DFT-PBEsol predicts that the (553) surface of cubic Ni in Fm-3m, cubic (off-cut from (111), not reconstructed) (remark: not checked against measurements) has a work function of 5.0 eV. When Ni (fcc, Fm-3m) is measured, the work function is 5 eV (photoelectric).
DFT-PBEsol predicts that a triangular 10-atom Cu island on the (111) surface of Cu in Fm-3m (unreconstructed, one layer high on the crystal's own sites, 6×6 cell, bounded by A steps (square microfacets)) has a work function of 4.5 eV.